Crystal  Symmetry  Method  Remark  Bulk modulus B0 [GPa]
K2TiWN4  I-4  GGA-PBEsol  -  59
Sr3K3P2Sb  P-62m  PET-OMAD-S (machine-learned potential)  -  30
SrLaCuGa  F-43m  GGA-PBEsol  -  47
ordered Mn3In0.5Ga0.5C  Fm-3m  PET-OMat-S (machine-learned potential)  -  131
AgPdLaCa  Amm2  MACE-MPA-0 (machine-learned potential)  -  49
Ni4Nb  I4/m  GGA-PBEsol  -  231
Rb2SiSe3  P-1  MACE-MPA-0 (machine-learned potential)  doubtful  14
ordered CaCuSb0.5As0.5  Imma  GGA-PBEsol  -  63
InCdZnPN4  Pc  PET-OMat-S (machine-learned potential)  -  141
Sr2MnO3  Immm  HSE  -  97
Cu5Ge  R32  SevenNet-0 (machine-learned potential)  -  126
Cu2MgSiTe3Se  Cm  HISS+SOC  -  54
Ni2PtMnN  P4/mmm  GGA-PBEsol  -  241
AsSe3S2F  P1  HSE06+D3(BJ)  -  16
Nb2AlScO8  P2  GGA-PBEsol  -  196
In6N2AsPSb2  Cm  r²SCAN  -  61